Simulation summary

formula & symmetry & functional & result \\
\hline
Ni3O4 & Cmmm & hybrid DFT (HSE06) & calculated lowest direct bandgap 2.40 eV \\
CaCr$_{2}$S$_{4}$ & No. 74 & DFT (r2SCAN) & Curie temperature (Tc) 134 K; magnetic ordering temperature in the mean-field approximation 249 K; θ$_{CW}$ 249 K; energy span of the magnon dispersion 69 meV; spin-wave stiffness coefficient 48 meV Å²; exchange stiffness constant A$_{ex}$ 0.84 pJ/m \\
LaFeAl$_{9}$ & No. 194 & DFT (r2SCAN) & atomic volume 17 Å3/atom \\
Ba(PF$_{6}$)Cl & No. 160 & DFT (r2SCAN) & number of 5p electrons per barium atom in filled states 6.0; band center ε_5p − E$_{VBM}$ of occupied Ba states -10.42 eV; number of 3p electrons per phosphorus atom in filled states 0.8; band center ε_3p − E$_{VBM}$ of occupied P states -7.42 eV; number of 3p electrons per chlorine atom in filled states 5.8; band center ε_3p − E$_{VBM}$ of occupied Cl states -0.40 eV \\
Sc$_{4}$Pd$_{7}$Ga$_{6}$ & No. 229 & DFT (r2SCAN) & Sc 3d projected DOS at the Fermi level (states/eV per Sc atom) 0.75; Pd 4d projected DOS at the Fermi level (states/eV per Pd atom) 0.16; Ga 4s projected DOS at the Fermi level (states/eV per Ga atom) 0.049; Ga 4p projected DOS at the Fermi level (states/eV per Ga atom) 0.37 \\
PuNBr & No. 129 & r2SCAN+rVV10 & calculated E$_{g}$^SOC 0.06 eV \\
LaCuGaAl & No. 160 & DFT (r2SCAN) & avg. Bader charge (La) 1.39 e; avg. Bader charge (Cu) -1.20 e; avg. Bader charge (Ga) -0.76 e; avg. Bader charge (Al) 0.57 e \\
MgRu$_{2}$As$_{2}$ & No. 139 & DFT (r2SCAN) & DOS at E$_{F}$ 0.32 per eV per atom \\
Ba2InNpS6 & P21/c & r2SCAN+rVV10 & size of the In NMR quadrupolar coupling C$_{Q}$ 35.8 MHz; In NQR frequency ν$_{NQR}$ (highest line) 5.91 MHz \\
manganese thiocyanate (Mn(SCN)$_{2}$) & No. 12 & r2SCAN+rVV10 & hole density-of-states effective mass 12 mₑ; effective density of states in the valence band at room temperature 1e+21 cm⁻³; VB1–VB2 splitting in the spin channel of the VBM 0.20 eV \\
K$_{3}$NbS$_{4}$ & No. 62 & r2SCAN+rVV10 & niobium electric field gradient (V$_{zz}$) -1.50 ×10²¹ V/m²; Nb quadrupolar asymmetry parameter η$_{Q}$ 0.79; size of the Nb NMR quadrupolar coupling C$_{Q}$ 11.6 MHz; Nb NQR frequency ν$_{NQR}$ (highest line) 1.83 MHz \\
LaRu2Zn2B & P4/mmm & DFT (r2SCAN) & 400–700 nm absorption cross section per volume of a sphere in water in the small-particle limit 15 μm²/μm³; 700–1350 nm absorption cross section per volume of a sphere in water in the small-particle limit 7.7 μm²/μm³ \\
SbCl$_{2}$F$_{5}$ & No. 2 & r2SCAN+rVV10 & number of 2p electrons per fluorine atom in filled states 5.6; band center ε_2p − E$_{VBM}$ of occupied F states -4.88 eV \\
TaMnCoIr & No. 47 & DFT (r2SCAN) & site-resolved magnetic moment (Ta) -0.05 Bohr magnetons; site-resolved magnetic moment (Mn) 3.79 Bohr magnetons; site-resolved magnetic moment (Co) 1.69 Bohr magnetons; site-resolved magnetic moment (Ir) 0.43 Bohr magnetons \\
CaTaAs$_{2}$ & No. 166 & DFT (r2SCAN) & magnetic moment per atom 0.0 Bohr magnetons per atom \\
FrHgCl$_{2}$ & No. 107 & r2SCAN+rVV10 & energy above hull (E$_{hull}$) 55 meV/atom; ρ$_{calc}$ 6.13 g/cm3; DFT+SOC formation energy -1.439 eV per atom \\
ScNbW$_{4}$ & No. 216 & DFT (r2SCAN) & imaginary dielectric function ε$_{2}$ (interband only) at 3 eV 21; imaginary dielectric function ε$_{2}$ (interband only) at 5 eV 15 \\
SrB$_{2}$C$_{2}$ & No. 140 & DFT (r2SCAN) & conduction-band density-of-states effective mass 1.3 mₑ; N$_{c}$ at room temperature 3.7e+19 cm⁻³; energy difference between the first and second conduction bands 2.41 eV; hole eff. mass 0.55 mₑ; hole density-of-states effective mass 1.7 mₑ; effective density of states in the valence band at room temperature 5.4e+19 cm⁻³ \\
Ca$_{5}$Ge$_{2}$As$_{6}$ & No. 55 & DFT (r2SCAN) & number of 4s electrons per germanium atom in filled states 1.4; occupied Ge 4s band centre relative to E$_{F}$ -9.45 eV; number of 4p electrons per germanium atom in filled states 2.5; number of 4s electrons per arsenic atom in filled states 1.7; occupied As 4s band centre relative to E$_{F}$ -10.39 eV; number of 4p electrons per arsenic atom in filled states 4.3 \\
VBeH & No. 63 & DFT (r2SCAN) & optical dielectric constant (real part, 633 nm) -3.0; dielectric loss factor ε″ at 633 nm wavelength 23 \\
Mg$_{4}$AgZn & No. 97 & DFT (r2SCAN) & ħω_p 6.52 eV; Fermi-surface rms average of v$_{F}$ 10.5 ×10⁵ m/s; λ × ρ$_{0}$ 12.8 ×10⁻¹⁶ Ω m²; min. plasma freq. 6.10 eV; ω$_{p}$,max 6.72 eV; ρλ product along the best axis 12.2 ×10⁻¹⁶ Ω m² \\
PdSnAs$_{2}$ & No. 12 & DFT (r2SCAN) & avg. Bader charge (Pd) -0.46 e; avg. Bader charge (Sn) 0.71 e; avg. Bader charge (As) -0.13 e \\
Fr$_{2}$CdZn$_{3}$F$_{12}$ & No. 166 & DFT (r2SCAN) & francium electric field gradient (V$_{zz}$) -1.69 ×10²¹ V/m²; Fr quadrupolar asymmetry parameter η$_{Q}$ 0.00; cadmium electric field gradient (V$_{zz}$) 2.00 ×10²¹ V/m²; Cd quadrupolar asymmetry parameter η$_{Q}$ 0.00; zinc electric field gradient (V$_{zz}$) -0.70 ×10²¹ V/m²; Zn quadrupolar asymmetry parameter η$_{Q}$ 0.27 \\
BaSn2As2 & R-3m & r2SCAN+rVV10 & occupied As 4s band centre relative to E$_{F}$ -11.14 eV; number of 4p electrons per arsenic atom in filled states 4.1; occupied As 4p band centre relative to E$_{F}$ -3.10 eV \\